Task: estimate the r²SCAN+rVV10 result for (Zn, F)-codoped TiO2 in the α-PbO2 structure (1 Zn_Ti + 2 F_O in 16 f.u.) (lowest arrangement found, stress-free, space group C2) (remark: not checked against measurements; the α-PbO2-type cell's phonons weren't tested).
Answer: mean bond length of Ti 1.937 Å, effective coordination number of Ti 5.5, mean bond length of Zn 2.030 Å and effective coordination number of Zn 5.5

Q: What does r²SCAN+rVV10 give for brookite TiO2 with 2 Ca for Ti and 2 O vacancies in 8 formula units (lowest arrangement found, stress-free, space group P1) (remark: not checked against measurements; the brookite cell is probably only metastable; the brookite cell is partly reconstructed; the brookite cell's phonons weren't tested)?
A: The mean bond length of Ti is 1.910 Å, the effective coordination number of Ti is 5, the mean bond length of Ca is 2.345 Å and the effective coordination number of Ca is 5.8.

Task: estimate the r²SCAN+rVV10 result for anatase TiO2 with 1 Gd for Ti and 1 F for O in 16 formula units (lowest arrangement found, stress-free, space group Pm) (remark: not checked against measurements).
Answer: mean bond length of Ti 1.942 Å, effective coordination number of Ti 5.8, mean bond length of Gd 2.218 Å and effective coordination number of Gd 5.8